Relaxed structures from a DFT study of W at the Σ3 (112)[1-10] symmetric tilt grain boundary in fcc Cu

They can include metastable forms and reference structures, such as a clean host or a free molecule. Learned potentials proposed many of the starting structures, and made any amorphous part.

A periodic cell (Cu231W), relaxed in r2SCAN with the first 20 atoms held:
232
Lattice="5.0567 6.1932 0 -5.0567 6.1932 0 0 0 42.5377" pbc="T T T"
Cu 0 0.061 0.922
Cu -1.264 4.151 0.874
Cu 1.264 4.15 0.874
Cu -2.528 6.254 0.922
Cu 0 6.254 0.922
Cu 2.528 6.254 0.922
Cu -1.264 10.344 0.874
Cu 1.264 10.344 0.874
Cu -2.529 3.63 40.982
Cu 0 3.63 40.982
Cu 2.529 3.63 40.982
Cu 0 9.823 40.982
Cu -3.793 5.758 41.424
Cu -1.264 5.758 41.424
Cu 1.264 5.758 41.424
Cu 3.793 5.758 41.424
Cu -1.264 1.926 42.401
Cu 1.264 1.926 42.401
Cu -1.264 8.119 42.401
Cu 1.264 8.119 42.401
Cu 0.001 2.337 2.021
Cu -2.527 8.53 2.022
Cu 0.002 8.53 2.021
Cu 2.53 8.53 2.022
Cu -3.791 6.603 2.963
Cu -1.262 6.603 2.963
Cu 1.266 6.603 2.962
Cu 3.795 6.603 2.962
Cu -2.525 4.519 3.213
Cu 0.004 4.519 3.215
Cu 2.532 4.52 3.215
Cu 0.003 10.713 3.215
Cu -1.261 2.576 4.202
Cu 1.267 2.577 4.202
Cu -1.261 8.77 4.202
Cu 1.267 8.77 4.203
Cu 0.002 0.544 5.033
Cu -2.526 6.738 5.033
Cu 0.002 6.738 5.033
Cu 2.53 6.738 5.03
Cu -3.791 4.674 5.532
Cu -1.263 4.674 5.532
Cu 1.266 4.674 5.534
Cu 3.794 4.674 5.534
Cu 0.002 2.652 6.387
Cu -2.527 8.845 6.386
Cu 0.001 8.845 6.388
Cu 2.53 8.845 6.387
Cu -3.792 6.782 7.153
Cu -1.264 6.782 7.153
Cu 1.266 6.781 7.152
Cu 3.792 6.781 7.152
Cu -2.53 4.724 7.782
Cu -0.002 4.725 7.782
Cu 2.527 4.724 7.784
Cu -0.001 10.918 7.782
Cu -1.266 2.678 8.571
Cu 1.263 2.678 8.571
Cu -1.266 8.872 8.571
Cu 1.263 8.872 8.571
Cu -0.004 0.616 9.309
Cu -2.531 6.81 9.312
Cu -0.001 6.81 9.308
Cu 2.526 6.81 9.312
Cu -3.795 4.753 9.996
Cu -1.268 4.754 9.995
Cu 1.26 4.754 9.995
Cu 3.79 4.754 9.995
Cu -0.004 2.7 10.756
Cu -2.532 8.894 10.758
Cu -0.003 8.893 10.756
Cu 2.525 8.895 10.757
Cu -3.8 6.836 11.484
Cu -1.266 6.836 11.484
Cu 1.26 6.836 11.488
Cu 3.788 6.837 11.488
Cu -2.534 4.779 12.192
Cu -0.005 4.776 12.188
Cu 2.523 4.779 12.188
Cu -0.006 10.97 12.188
Cu -1.269 2.723 12.95
Cu 1.258 8.916 12.949
Cu 1.258 2.723 12.95
Cu -1.27 8.916 12.95
Cu -0.008 0.665 13.67
Cu -2.535 6.859 13.657
Cu -0.005 6.858 13.669
Cu 2.522 6.86 13.669
Cu -3.802 4.799 14.375
Cu -1.269 4.8 14.375
Cu 1.258 4.8 14.373
Cu 3.784 4.8 14.373
Cu -0.007 2.742 15.153
Cu -2.536 8.94 15.154
Cu -0.008 8.935 15.153
Cu 2.521 8.938 15.151
Cu -3.795 6.886 15.838
Cu -1.278 6.886 15.838
Cu 1.258 6.886 15.849
Cu 3.782 6.887 15.85
Cu -2.537 4.818 16.544
Cu -0.009 4.82 16.545
Cu 2.519 4.824 16.55
Cu -0.01 11.013 16.545
Cu -1.275 2.769 17.38
Cu 1.254 2.773 17.378
Cu -1.274 8.966 17.379
Cu 1.255 8.962 17.379
Cu 0.001 0.719 17.995
Cu -2.538 6.918 18.009
Cu -0.022 6.913 17.994
Cu 2.518 6.92 18.022
Cu -3.798 4.845 18.704
Cu -1.279 4.845 18.704
Cu 1.25 4.843 18.704
Cu 3.786 4.842 18.704
Cu -0.015 2.821 19.664
Cu -2.54 9.026 19.671
Cu -0.009 9.016 19.664
Cu 2.517 9.018 19.69
Cu -3.787 6.894 20.145
Cu -1.29 6.895 20.145
Cu 1.219 6.873 20.126
Cu 3.815 6.872 20.126
Cu 1.23 4.534 21.097
Cu -1.284 4.592 21.094
Cu -1.258 10.726 21.097
Cu 1.255 10.784 21.095
Cu -1.24 2.374 22.017
Cu 1.212 8.566 22.019
Cu 1.266 2.319 22.052
Cu -1.294 8.512 22.053
Cu 0.013 0.223 22.255
Cu -2.541 6.405 22.265
Cu -0.038 6.417 22.255
W 2.518 6.415 22.264
Cu -2.543 4.112 23.263
Cu -0.001 4.13 23.277
Cu 2.513 4.068 23.305
Cu -0.028 10.322 23.277
Cu -3.809 5.978 24.321
Cu -1.276 5.979 24.321
Cu -0.015 1.895 24.355
Cu 1.24 5.986 24.384
Cu 3.789 5.985 24.386
Cu -2.544 8.058 24.413
Cu -0.016 8.089 24.357
Cu 2.514 8.104 24.359
Cu 1.243 3.747 25.477
Cu -1.277 3.762 25.464
Cu -1.273 9.94 25.478
Cu 1.247 9.954 25.463
Cu -2.543 5.737 26.367
Cu -0.032 5.734 26.401
Cu 2.514 5.722 26.404
Cu 0.004 11.927 26.402
Cu -1.28 1.622 26.732
Cu 1.249 1.622 26.745
Cu -1.278 7.815 26.746
Cu 1.251 7.815 26.733
Cu -2.542 3.615 27.658
Cu -0.016 3.614 27.665
Cu 2.514 3.614 27.675
Cu -0.012 9.807 27.665
Cu -3.793 5.687 28.478
Cu -1.289 5.686 28.478
Cu 1.246 5.686 28.474
Cu 3.785 5.686 28.474
Cu -0.009 1.56 29.04
Cu 2.517 7.748 29.034
Cu -2.54 7.754 29.044
Cu -0.013 7.753 29.04
Cu -1.277 3.608 29.854
Cu 1.251 3.609 29.862
Cu -1.274 9.802 29.862
Cu 1.254 9.801 29.854
Cu -2.539 5.686 30.625
Cu -0.013 5.686 30.61
Cu 2.518 5.683 30.611
Cu -0.008 11.879 30.611
Cu 1.256 1.558 31.277
Cu -1.273 7.751 31.277
Cu 1.256 7.75 31.272
Cu 3.784 7.75 31.272
Cu -2.537 3.619 32.045
Cu -0.01 3.62 32.048
Cu -0.007 9.813 32.048
Cu 2.52 3.618 32.05
Cu -3.803 5.69 32.786
Cu -1.269 5.69 32.786
Cu 1.256 5.69 32.78
Cu 3.785 5.69 32.781
Cu -0.007 1.565 33.48
Cu -2.535 7.757 33.482
Cu -0.006 7.757 33.479
Cu 2.522 7.758 33.479
Cu -1.272 3.63 34.243
Cu 1.258 3.63 34.243
Cu -1.27 9.823 34.243
Cu 1.259 9.823 34.243
Cu -2.534 5.698 34.962
Cu -0.003 5.698 34.964
Cu 2.523 5.699 34.961
Cu -0.007 11.891 34.964
Cu -1.268 1.575 35.671
Cu 1.26 1.575 35.672
Cu -1.268 7.768 35.672
Cu 1.26 7.768 35.671
Cu -2.532 3.641 36.449
Cu -0.004 3.642 36.449
Cu 2.525 3.641 36.448
Cu -0.003 9.835 36.448
Cu -3.795 5.704 37.141
Cu -1.267 5.704 37.141
Cu 1.262 5.704 37.142
Cu 3.789 5.704 37.142
Cu -0.001 1.586 37.85
Cu -0.001 7.78 37.85
Cu 2.527 7.779 37.849
Cu -2.53 7.779 37.851
Cu -1.265 3.652 38.676
Cu 1.263 3.652 38.675
Cu -1.265 9.846 38.675
Cu 1.264 9.846 38.676
Cu -2.529 5.707 39.305
Cu -0.001 5.707 39.305
Cu 2.528 5.706 39.307
Cu 0 11.9 39.305
Cu -1.264 1.599 40.012
Cu 1.265 1.599 40.013
Cu -1.263 7.793 40.013
Cu 1.265 7.792 40.012

A slab (Cu231W), relaxed in r2SCAN with the first 20 atoms held:
232
Lattice="5.0567 6.1932 0 -5.0567 6.1932 0 0 0 54.39" pbc="T T F"
Cu -2.526 3.67 26.237
Cu 0.003 3.67 26.237
Cu 2.531 3.67 26.237
Cu 0.003 9.863 26.237
Cu -3.79 5.796 26.675
Cu -1.262 5.796 26.675
Cu 1.267 5.796 26.675
Cu 3.795 5.796 26.675
Cu -1.262 1.969 27.656
Cu 1.267 1.969 27.656
Cu -1.262 8.162 27.656
Cu 1.267 8.162 27.656
Cu 0.003 0.103 28.703
Cu -1.262 4.193 28.675
Cu 1.267 4.193 28.675
Cu -2.526 6.297 28.703
Cu 0.003 6.297 28.703
Cu 2.531 6.297 28.703
Cu -1.262 10.386 28.675
Cu 1.267 10.386 28.675
Cu -1.277 3.773 6.472
Cu 1.252 3.773 6.472
Cu -1.277 9.967 6.472
Cu 1.252 9.967 6.472
Cu -2.541 5.8 7.1
Cu -0.013 5.8 7.1
Cu 2.516 5.8 7.1
Cu -0.013 11.993 7.1
Cu -1.277 1.65 7.755
Cu 1.251 1.65 7.755
Cu -1.278 7.844 7.755
Cu 1.251 7.844 7.755
Cu -2.541 3.702 8.555
Cu -0.013 3.702 8.555
Cu 2.515 3.702 8.555
Cu -0.013 9.895 8.555
Cu -3.805 5.802 9.267
Cu -1.277 5.802 9.267
Cu 1.251 5.802 9.267
Cu 3.78 5.802 9.267
Cu -0.012 1.666 9.986
Cu -2.54 7.859 9.986
Cu -0.012 7.859 9.986
Cu 2.516 7.859 9.986
Cu -1.275 3.735 10.725
Cu 1.253 3.735 10.725
Cu -1.275 9.928 10.725
Cu 1.253 9.928 10.725
Cu -2.538 5.799 11.454
Cu -0.01 5.799 11.454
Cu 2.519 5.799 11.454
Cu -0.01 11.992 11.454
Cu -1.273 1.669 12.179
Cu 1.255 1.669 12.179
Cu -1.273 7.862 12.179
Cu 1.255 7.862 12.179
Cu -2.538 3.732 12.913
Cu -0.009 3.732 12.913
Cu 2.519 3.732 12.913
Cu -0.009 9.925 12.913
Cu -3.801 5.797 13.645
Cu -1.273 5.797 13.645
Cu 1.256 5.797 13.645
Cu 3.784 5.797 13.645
Cu -0.007 1.667 14.372
Cu -2.536 7.86 14.372
Cu -0.007 7.86 14.372
Cu 2.521 7.86 14.372
Cu -1.27 3.729 15.103
Cu 1.258 3.729 15.103
Cu -1.27 9.923 15.103
Cu 1.258 9.923 15.103
Cu -2.534 5.792 15.834
Cu -0.005 5.792 15.834
Cu 2.523 5.792 15.834
Cu -0.005 11.985 15.834
Cu -1.269 1.663 16.56
Cu 1.259 1.663 16.56
Cu -1.269 7.856 16.56
Cu 1.259 7.856 16.56
Cu -2.533 3.726 17.297
Cu -0.005 3.726 17.297
Cu 2.524 3.726 17.296
Cu -0.005 9.919 17.296
Cu -3.796 5.787 18.023
Cu -1.268 5.787 18.023
Cu 1.261 5.787 18.023
Cu 3.789 5.787 18.023
Cu -0.002 1.659 18.746
Cu -2.531 7.852 18.746
Cu -0.002 7.852 18.746
Cu 2.526 7.852 18.746
Cu -1.266 3.722 19.495
Cu 1.262 3.722 19.495
Cu -1.266 9.915 19.495
Cu 1.262 9.915 19.495
Cu -2.53 5.783 20.211
Cu -0.002 5.783 20.211
Cu 2.527 5.783 20.21
Cu -0.002 11.976 20.211
Cu -1.265 1.656 20.929
Cu 1.264 1.656 20.929
Cu -1.265 7.849 20.929
Cu 1.263 7.849 20.929
Cu -2.529 3.717 21.702
Cu 0 3.717 21.702
Cu 2.528 3.717 21.702
Cu 0 9.91 21.702
Cu -3.792 5.774 22.392
Cu -1.263 5.774 22.392
Cu 1.265 5.774 22.392
Cu 3.793 5.774 22.392
Cu 0.002 1.652 23.104
Cu -2.527 7.845 23.105
Cu 0.002 7.845 23.105
Cu 2.53 7.845 23.104
Cu -1.262 3.711 23.931
Cu 1.266 3.711 23.931
Cu -1.262 9.904 23.931
Cu 1.266 9.904 23.931
Cu -2.526 5.763 24.556
Cu 0.003 5.763 24.555
Cu 2.531 5.763 24.555
Cu 0.002 11.956 24.555
Cu -1.261 1.648 25.266
Cu 1.268 1.648 25.266
Cu -1.26 7.841 25.266
Cu 1.268 7.842 25.266
Cu 0.004 2.362 29.82
Cu -2.525 8.556 29.82
Cu 0.004 8.556 29.82
Cu 2.532 8.556 29.818
Cu -3.788 6.602 30.742
Cu -1.26 6.603 30.741
Cu 1.269 6.603 30.742
Cu 3.796 6.602 30.742
Cu -2.523 4.519 31.047
Cu 0.006 4.519 31.044
Cu 2.533 4.518 31.046
Cu 0.004 10.712 31.044
Cu -1.26 2.547 32.006
Cu 1.268 2.547 32.008
Cu -1.259 8.74 32.008
Cu 1.27 8.74 32.007
Cu 0.004 0.491 32.818
Cu -2.525 6.684 32.821
Cu 0.003 6.683 32.819
Cu 2.532 6.683 32.821
Cu -1.26 4.619 33.36
Cu 1.268 4.62 33.363
Cu -1.262 10.813 33.363
Cu 1.266 10.813 33.36
Cu 0.002 2.582 34.195
Cu -2.526 8.775 34.196
Cu 0.004 8.775 34.195
Cu 2.531 8.774 34.197
Cu -3.791 6.703 34.953
Cu -1.262 6.703 34.953
Cu 1.263 6.702 34.951
Cu 3.797 6.702 34.951
Cu -2.528 4.641 35.6
Cu 0 4.642 35.606
Cu 2.528 4.642 35.608
Cu 0 10.834 35.607
Cu -1.265 2.586 36.384
Cu 1.264 2.587 36.38
Cu -1.264 8.78 36.381
Cu 1.265 8.779 36.385
Cu -0.001 0.518 37.121
Cu -2.53 6.71 37.119
Cu -0.002 6.712 37.121
Cu 2.527 6.71 37.111
Cu 3.79 4.65 37.822
Cu -3.795 4.651 37.818
Cu -1.268 4.65 37.817
Cu 1.261 4.65 37.822
Cu -0.001 2.589 38.571
Cu -2.531 8.781 38.565
Cu -0.004 8.783 38.571
Cu 2.526 8.784 38.57
Cu -3.796 6.719 39.303
Cu -1.268 6.719 39.303
Cu 1.266 6.718 39.294
Cu 3.784 6.718 39.294
Cu 2.523 4.649 40.023
Cu -2.533 4.656 40.017
Cu -0.004 4.656 40.019
Cu -0.005 10.849 40.02
Cu -1.269 2.594 40.754
Cu 1.261 2.595 40.762
Cu -1.271 8.788 40.762
Cu 1.259 8.788 40.754
Cu -0.015 0.531 41.478
Cu -2.535 6.722 41.486
Cu 0.002 6.724 41.478
Cu 2.522 6.713 41.483
Cu -3.8 4.658 42.212
Cu -1.272 4.658 42.212
Cu 1.252 4.66 42.224
Cu 3.789 4.66 42.224
Cu -0.014 2.599 42.948
Cu -0.001 8.792 42.948
Cu 2.521 8.778 42.938
Cu -2.536 8.798 42.952
Cu -3.808 6.726 43.665
Cu -1.264 6.727 43.664
Cu 1.26 6.72 43.678
Cu 3.781 6.721 43.678
Cu -2.538 4.636 44.406
Cu -0.019 4.658 44.421
Cu 2.519 4.651 44.42
Cu 0.002 10.852 44.421
Cu -1.278 2.586 45.143
Cu 1.239 2.613 45.141
Cu -1.256 8.807 45.141
Cu 1.26 8.779 45.142
Cu 2.522 6.675 45.847
Cu -0.035 0.475 45.872
W -2.535 6.7 45.944
Cu 0.02 6.668 45.871
Cu -1.26 4.593 46.689
Cu 1.265 4.614 46.662
Cu -1.28 10.807 46.662
Cu 1.245 10.786 46.69
Cu 0 2.536 47.316
Cu -0.014 8.73 47.315
Cu 2.522 8.757 47.322
Cu -2.535 8.794 47.402
Cu 1.286 6.718 47.949
Cu 3.757 6.717 47.95
Cu -3.809 6.71 48.074
Cu -1.26 6.71 48.072

A slab (Cu231W), relaxed in r2SCAN with the first 20 atoms held:
232
Lattice="5.0567 6.1932 0 -5.0567 6.1932 0 0 0 54.39" pbc="T T F"
Cu -2.526 3.67 26.237
Cu 0.003 3.67 26.237
Cu 2.531 3.67 26.237
Cu 0.003 9.863 26.237
Cu -3.79 5.796 26.675
Cu -1.262 5.796 26.675
Cu 1.267 5.796 26.675
Cu 3.795 5.796 26.675
Cu -1.262 1.969 27.656
Cu 1.267 1.969 27.656
Cu -1.262 8.162 27.656
Cu 1.267 8.162 27.656
Cu 0.003 0.103 28.703
Cu -1.262 4.193 28.675
Cu 1.267 4.193 28.675
Cu -2.526 6.297 28.703
Cu 0.003 6.297 28.703
Cu 2.531 6.297 28.703
Cu -1.262 10.386 28.675
Cu 1.267 10.386 28.675
Cu -1.275 3.772 6.472
Cu 1.253 3.772 6.472
Cu -1.275 9.965 6.472
Cu 1.253 9.965 6.472
Cu -2.54 5.799 7.1
Cu -0.011 5.798 7.1
Cu 2.517 5.799 7.1
Cu -0.011 11.992 7.1
Cu -1.276 1.649 7.755
Cu 1.252 1.649 7.755
Cu -1.276 7.842 7.755
Cu 1.252 7.842 7.755
Cu -2.54 3.7 8.555
Cu -0.012 3.7 8.555
Cu 2.517 3.7 8.555
Cu -0.012 9.894 8.555
Cu -3.804 5.801 9.267
Cu -1.276 5.801 9.267
Cu 1.253 5.801 9.267
Cu 3.781 5.801 9.267
Cu -0.011 1.664 9.986
Cu -2.539 7.857 9.986
Cu -0.011 7.857 9.986
Cu 2.518 7.857 9.986
Cu -1.274 3.733 10.725
Cu 1.254 3.733 10.725
Cu -1.274 9.927 10.725
Cu 1.255 9.927 10.725
Cu -2.537 5.797 11.454
Cu -0.009 5.798 11.454
Cu 2.52 5.797 11.454
Cu -0.009 11.991 11.454
Cu -1.272 1.667 12.179
Cu 1.256 1.667 12.179
Cu -1.272 7.86 12.179
Cu 1.256 7.86 12.179
Cu -2.537 3.731 12.913
Cu -0.008 3.731 12.913
Cu 2.52 3.731 12.913
Cu -0.008 9.924 12.913
Cu -3.8 5.795 13.645
Cu -1.272 5.795 13.645
Cu 1.257 5.795 13.645
Cu 3.785 5.795 13.645
Cu -0.006 1.665 14.372
Cu -2.535 7.858 14.372
Cu -0.006 7.858 14.372
Cu 2.522 7.858 14.372
Cu -1.269 3.728 15.102
Cu 1.259 3.728 15.103
Cu -1.269 9.921 15.102
Cu 1.259 9.921 15.103
Cu -2.533 5.791 15.834
Cu -0.004 5.791 15.834
Cu 2.524 5.791 15.834
Cu -0.005 11.984 15.834
Cu -1.268 1.662 16.56
Cu 1.26 1.662 16.56
Cu -1.268 7.855 16.561
Cu 1.26 7.855 16.56
Cu -2.532 3.724 17.296
Cu -0.004 3.724 17.296
Cu 2.524 3.724 17.297
Cu -0.004 9.918 17.297
Cu -3.795 5.786 18.023
Cu -1.267 5.786 18.023
Cu 1.261 5.786 18.023
Cu 3.79 5.786 18.023
Cu -0.002 1.658 18.746
Cu -2.53 7.851 18.746
Cu -0.002 7.851 18.746
Cu 2.527 7.851 18.746
Cu -1.265 3.721 19.495
Cu 1.263 3.721 19.495
Cu -1.265 9.914 19.495
Cu 1.263 9.914 19.495
Cu -2.529 5.782 20.21
Cu -0.001 5.782 20.211
Cu 2.527 5.782 20.211
Cu -0.001 11.975 20.211
Cu -1.264 1.655 20.929
Cu 1.264 1.655 20.929
Cu -1.264 7.848 20.929
Cu 1.264 7.848 20.929
Cu -2.528 3.716 21.702
Cu 0 3.716 21.702
Cu 2.529 3.716 21.702
Cu 0 9.909 21.702
Cu -3.791 5.774 22.392
Cu -1.263 5.774 22.391
Cu 1.265 5.774 22.392
Cu 3.794 5.774 22.392
Cu 0.002 1.652 23.105
Cu -2.527 7.845 23.104
Cu 0.002 7.845 23.104
Cu 2.53 7.845 23.105
Cu -1.262 3.711 23.931
Cu 1.266 3.711 23.931
Cu -1.262 9.904 23.931
Cu 1.266 9.904 23.931
Cu -2.525 5.762 24.555
Cu 0.003 5.763 24.555
Cu 2.531 5.763 24.555
Cu 0.003 11.956 24.556
Cu -1.26 1.648 25.266
Cu 1.268 1.648 25.266
Cu -1.26 7.841 25.266
Cu 1.268 7.841 25.266
Cu 0.004 2.364 29.819
Cu -2.524 8.557 29.819
Cu 0.003 8.557 29.819
Cu 2.533 8.557 29.82
Cu -3.789 6.607 30.742
Cu -1.26 6.607 30.743
Cu 1.269 6.607 30.742
Cu 3.797 6.607 30.742
Cu -2.522 4.523 31.041
Cu 0.005 4.524 31.04
Cu 2.534 4.523 31.041
Cu 0.005 10.717 31.041
Cu -1.259 2.555 32.007
Cu 1.27 2.555 32.004
Cu -1.259 8.748 32.007
Cu 1.269 8.748 32.005
Cu 0.003 0.501 32.82
Cu -2.525 6.694 32.819
Cu 0.005 6.693 32.819
Cu 2.533 6.694 32.82
Cu -1.261 4.63 33.359
Cu 1.267 4.631 33.356
Cu -1.261 10.824 33.359
Cu 1.268 10.824 33.357
Cu 0.005 2.594 34.193
Cu -2.526 8.787 34.194
Cu 0.003 8.787 34.194
Cu 2.529 8.787 34.192
Cu -1.262 6.715 34.948
Cu -3.791 6.716 34.952
Cu 1.266 6.716 34.952
Cu 3.795 6.717 34.953
Cu -2.528 4.655 35.604
Cu 0.001 4.656 35.604
Cu 2.528 4.656 35.602
Cu 0.001 10.849 35.603
Cu -1.264 2.6 36.372
Cu 1.265 2.601 36.382
Cu -1.264 8.793 36.378
Cu 1.264 8.795 36.381
Cu 0 0.533 37.12
Cu -2.529 6.727 37.117
Cu -0.002 6.727 37.116
Cu 2.527 6.726 37.12
Cu -3.795 4.667 37.819
Cu -1.266 4.668 37.815
Cu 1.263 4.666 37.818
Cu 3.791 4.665 37.814
Cu -0.006 2.606 38.559
Cu -2.529 8.8 38.567
Cu -0.002 8.8 38.566
Cu 2.531 8.8 38.559
Cu -3.796 6.735 39.3
Cu -1.267 6.735 39.298
Cu 1.262 6.736 39.3
Cu 3.79 6.729 39.301
Cu -2.531 4.673 40.014
Cu -0.004 4.674 40.015
Cu 2.525 4.673 40.022
Cu -0.005 10.866 40.022
Cu -1.268 2.602 40.746
Cu 1.255 2.613 40.743
Cu 1.265 8.806 40.744
Cu -1.269 8.806 40.753
Cu -0.003 0.548 41.493
Cu -2.534 6.74 41.483
Cu -0.005 6.74 41.483
Cu 2.52 6.741 41.493
Cu -3.793 4.681 42.213
Cu -1.27 4.665 42.202
Cu 1.253 4.68 42.214
Cu 3.787 4.688 42.217
Cu -0.011 2.611 42.938
Cu -2.538 8.812 42.937
Cu -0.002 8.813 42.936
Cu 2.528 8.805 42.938
Cu -3.794 6.748 43.68
Cu -1.271 6.715 43.669
Cu 1.253 6.748 43.679
Cu 3.786 6.742 43.688
Cu -2.528 4.653 44.408
Cu -0.013 4.654 44.409
Cu 2.507 4.69 44.415
Cu 0.008 10.883 44.415
Cu -1.27 2.595 45.136
Cu 1.226 2.593 45.148
Cu 1.29 8.786 45.147
W -1.27 8.805 45.217
Cu -0.016 0.5 45.876
Cu -2.561 6.652 45.871
Cu 0.022 6.654 45.871
Cu 2.533 6.693 45.876
Cu -1.269 4.617 46.659
Cu 1.263 4.611 46.654
Cu 3.788 4.675 46.726
Cu 1.255 10.804 46.653
Cu -0.014 2.587 47.329
Cu 2.532 8.78 47.329
Cu -2.554 8.783 47.41
Cu 0.016 8.784 47.409
Cu -1.269 6.728 47.93
Cu -3.823 6.725 47.956
Cu 1.284 6.726 47.956
Cu 3.787 6.794 48
